Computed values

Q: What does LDA give for a neutral Si vacancy ($\mathrm{V_{Si}}$) (site 1 of 3) in GeSi$_{3}$C$_{3}$Sn [P3m1] (32-atom simulation cell)?
A: The average outward displacement of the defect's nearest neighbors is 0.224 Å and the maximum host-atom displacement is 0.251 Å.

Q: What does PBE give for neutral antisite Zr on the Os sublattice ($\mathrm{Zr_{Os}}$) (6-fold site) in MgZn2-type Os$_{2}$Zr (36-atom simulation cell)?
A: The average outward displacement of the defect's nearest neighbors is 0.057 Å and the maximum host-atom displacement is 0.083 Å.

Task: estimate the PBEsol result for a neutral Si-on-W antisite in W2MoSi6 [Fmmm] (27-atom cell).
Answer: average outward displacement of the defect's nearest neighbors 0.029 Å and maximum host-atom displacement 0.178 Å

Task: estimate the PBEsol result for a neutral Sn vacancy ($\mathrm{V_{Sn}}$) in rutile tin dioxide [P4$_{2}$/mnm] (24-atom simulation cell).
Answer: average outward displacement of the defect's nearest neighbors 0.085 Å and maximum host-atom displacement 0.099 Å

Task: estimate the PBE result for a neutral Al vacancy ($\mathrm{V_{Al}}$) in AlInYN$_{3}$ [P3m1] (24-atom simulation cell).
Answer: average outward displacement of the defect's nearest neighbors 0.167 Å and maximum host-atom displacement 0.202 Å

Q: What does PBEsol give for a neutral Si vacancy ($\mathrm{V_{Si}}$) (next to 1 Mo, 5 Si and 4 W) in ordered W$_{0.5}$Mo$_{0.5}$Si$_{2}$ [Cmme] (36-atom simulation cell)?
A: The average outward displacement of the defect's nearest neighbors is -0.032 Å and the maximum host-atom displacement is 0.168 Å.

Task: estimate the PBE result for neutral antisite Al on the P sublattice ($\mathrm{Al_{P}}$) (next to 4 In) in ordered In$_{0.4}$Ga$_{0.4}$Al$_{0.2}$P [Cm] (30-atom simulation cell).
Answer: average outward displacement of the defect's nearest neighbors 0.064 Å and maximum host-atom displacement 0.238 Å

Task: estimate the PBEsol result for a neutral Si-on-Ni antisite in CoNiSi4 [R-3m] (24-atom cell).
Answer: average outward displacement of the defect's nearest neighbors 0.095 Å and maximum host-atom displacement 0.098 Å

Task: estimate the LDA result for neutral antisite Zr on the Pt sublattice ($\mathrm{Zr_{Pt}}$) in PtZrSi$_{2}$ [Pmma] (32-atom simulation cell).
Answer: average outward displacement of the defect's nearest neighbors 0.212 Å and maximum host-atom displacement 0.969 Å

Q: What does PBEsol give for a neutral La vacancy in LaNi2Ge2 [I4/mmm] (25-atom cell)?
A: The average outward displacement of the defect's nearest neighbors is -0.002 Å and the maximum host-atom displacement is 0.035 Å.

Q: What does PBE give for neutral antisite Al on the Cu sublattice ($\mathrm{Al_{Cu}}$) (site 1 of 3) in η2-CuAl (30-atom simulation cell)?
A: The average outward displacement of the defect's nearest neighbors is 0.050 Å and the maximum host-atom displacement is 0.130 Å.

Task: estimate the PBEsol result for a neutral O vacancy (site 2 of 2) in GaAl3O6 [R3] (40-atom cell).
Answer: average outward displacement of the defect's nearest neighbors -0.033 Å and maximum host-atom displacement 0.151 Å

Q: What does PBE give for neutral antisite Si on the Ta sublattice ($\mathrm{Si_{Ta}}$) in TaSi$_{5}$C$_{6}$ [P3m1] (48-atom simulation cell)?
A: The average outward displacement of the defect's nearest neighbors is -0.158 Å and the maximum host-atom displacement is 0.215 Å.

Task: estimate the r²SCAN result for a neutral Ge vacancy in GeSi2N4 [Imma] (56-atom cell).
Answer: average outward displacement of the defect's nearest neighbors 0.068 Å and maximum host-atom displacement 0.133 Å

Task: estimate the PBEsol result for a neutral Zr vacancy ($\mathrm{V_{Zr}}$) (site 2 of 3) in Zr$_{4}$CN$_{3}$ [P4/mmm] ((001)-oriented, in-plane biaxial strain of +2.4%, supercell size 32 atoms).
Answer: average outward displacement of the defect's nearest neighbors 0.096 Å and maximum host-atom displacement 0.111 Å

Q: What does r²SCAN give for a neutral Sn vacancy ($\mathrm{V_{Sn}}$) (site 3 of 4) in Sn$_{4}$Ge$_{7}$Si [P3m1] (36-atom simulation cell)?
A: The average outward displacement of the defect's nearest neighbors is -0.517 Å and the maximum host-atom displacement is 0.528 Å.

Q: What does r²SCAN give for neutral antisite Ru on the Ti sublattice ($\mathrm{Ru_{Ti}}$) in Al$_{2}$Ru$_{4}$NbTi [R-3m] (32-atom simulation cell)?
A: The average outward displacement of the defect's nearest neighbors is -0.020 Å and the maximum host-atom displacement is 0.021 Å.

Q: What does PBE+D3(BJ) give for a neutral Se vacancy ($\mathrm{V_{Se}}$) (site 1 of 3) in ordered Hf$_{0.75}$Zr$_{0.25}$S$_{1.25}$Se$_{0.75}$ [Cm] (24-atom simulation cell)?
A: The average outward displacement of the defect's nearest neighbors is 0.036 Å and the maximum host-atom displacement is 0.060 Å.

Task: estimate the PBE+D3(BJ) result for neutral antisite Te on the Pt sublattice ($\mathrm{Te_{Pt}}$) (next to 5 Se and 1 Te) in Pt$_{3}$TeSe$_{5}$ [Cm] (27-atom simulation cell).
Answer: average outward displacement of the defect's nearest neighbors 0.232 Å and maximum host-atom displacement 0.275 Å

Task: estimate the r²SCAN result for a neutral Os vacancy in TiOsP [P31m] (27-atom cell).
Answer: average outward displacement of the defect's nearest neighbors -0.025 Å and maximum host-atom displacement 0.221 Å

Task: estimate the r²SCAN result for a neutral Cu vacancy ($\mathrm{V_{Cu}}$) in TaCu$_{2}$LaBa$_{2}$O$_{8}$ [P4/mmm] (28-atom simulation cell).
Answer: average outward displacement of the defect's nearest neighbors 0.157 Å and maximum host-atom displacement 0.174 Å

Task: estimate the PBEsol result for a neutral N vacancy ($\mathrm{V_{N}}$) (next to 3 Mo and 1 W) in MoW$_{2}$TaN$_{4}$ [P3m1] (32-atom simulation cell).
Answer: average outward displacement of the defect's nearest neighbors -0.103 Å and maximum host-atom displacement 0.134 Å

Q: What does PBE+D3(BJ) give for neutral antisite S on the Mo sublattice ($\mathrm{S_{Mo}}$) in VMo$_{2}$WS$_{8}$ [Imm2] (24-atom simulation cell)?
A: The average outward displacement of the defect's nearest neighbors is 0.054 Å and the maximum host-atom displacement is 0.125 Å.

Task: estimate the r²SCAN+rVV10 result for a neutral Pd vacancy ($\mathrm{V_{Pd}}$) in PdPtTe$_{4}$ [P2$_{1}$/c] (24-atom simulation cell).
Answer: average outward displacement of the defect's nearest neighbors -0.014 Å and maximum host-atom displacement 0.071 Å

Task: estimate the PBE result for a neutral P vacancy ($\mathrm{V_{P}}$) in LiPSe$_{2}$ [Cc] (+2.4% biaxial strain in the (100) plane of the ordered structure, 32-atom supercell).
Answer: average outward displacement of the defect's nearest neighbors -0.421 Å and maximum host-atom displacement 1.765 Å

Q: What does LDA give for a neutral Si vacancy ($\mathrm{V_{Si}}$) in titanium orthosilicate [Cmmm] (24-atom simulation cell)?
A: The average outward displacement of the defect's nearest neighbors is 0.217 Å and the maximum host-atom displacement is 0.420 Å.

Task: estimate the PBEsol result for neutral antisite Y on the Sc sublattice ($\mathrm{Y_{Sc}}$) (site 3 of 3) in Sc$_{3}$YO$_{6}$ [R3] (40-atom simulation cell).
Answer: average outward displacement of the defect's nearest neighbors 0.083 Å and maximum host-atom displacement 0.095 Å

Task: estimate the PBE result for neutral antisite Al on the Sc sublattice ($\mathrm{Al_{Sc}}$) (site 1 of 2) in ordered Sc$_{0.8}$Al$_{0.2}$N [C2/m] (30-atom simulation cell).
Answer: average outward displacement of the defect's nearest neighbors -0.072 Å and maximum host-atom displacement 0.117 Å

Q: What does PBEsol give for neutral antisite Cs on the K sublattice ($\mathrm{Cs_{K}}$) in ordered Cs$_{0.5}$K$_{0.5}$Cl [P2$_{1}$/m] (32-atom simulation cell)?
A: The average outward displacement of the defect's nearest neighbors is 0.167 Å and the maximum host-atom displacement is 0.237 Å.

Task: estimate the PBEsol result for a neutral Te vacancy (site 2 of 2) in In4Te3 [R-3m] (28-atom cell).
Answer: average outward displacement of the defect's nearest neighbors -0.251 Å and maximum host-atom displacement 0.543 Å

Task: estimate the r²SCAN result for a neutral N vacancy (site 3 of 4) in TiNb7N8 [Pmm2] (32-atom cell).
Answer: average outward displacement of the defect's nearest neighbors 0.003 Å and maximum host-atom displacement 0.037 Å

Q: What does PBEsol give for neutral antisite Mg on the Ge sublattice ($\mathrm{Mg_{Ge}}$) in Ga$_{2}$MgGeN$_{4}$ [I-4] (32-atom simulation cell)?
A: The average outward displacement of the defect's nearest neighbors is 0.156 Å and the maximum host-atom displacement is 0.156 Å.